{"compound": "Li₄PbO₄", "space_group": "P4̄3m", "method": "r²SCANh", "formation enthalpy [eV per atom]": -1.70}
{"compound": "CsYCdS₃", "space_group": "R3m", "method": "r²SCAN", "net magnetization [Bohr magnetons per atom]": 0.00}
{"compound": "Fr₄Sn₂S₅", "space_group": "Cm", "method": "r²SCAN", "average volume per atom [Å3/atom]": 41.2}
{"compound": "Ni₅PbGeBi", "space_group": "I4mm", "method": "r²SCAN+rVV10", "net magnetization [Bohr magnetons per atom]": 0.04}
{"compound": "Ca2RhSi2", "space_group": "C2/m", "method": "r²SCAN", "ρ_calc [g/cm³]": 3.87, "energy relative to the most stable decomposition products [meV/atom]": 49, "E_coh per atom [eV per atom]": 4.55, "density of states at the Fermi energy [per eV per atom]": 0.38}
{"compound": "GaCrSe₃", "space_group": "Pnma", "method": "GGA-PBE", "maximum atomic magnetic moment μ_max [Bohr magnetons]": 2.82, "volume magnetization μ0M [T]": 0.00, "FM stabilisation energy against the most favourable competing order [meV per magnetic atom]": -8}
{"compound": "Na8Li3Au5O8", "space_group": "Amm2", "method": "r²SCANh", "net magnetization [Bohr magnetons per atom]": 0.00}
{"compound": "K₃Mg₂F₇", "space_group": "I4/mmm", "method": "PBE0", "net magnetization [Bohr magnetons per atom]": 0.00}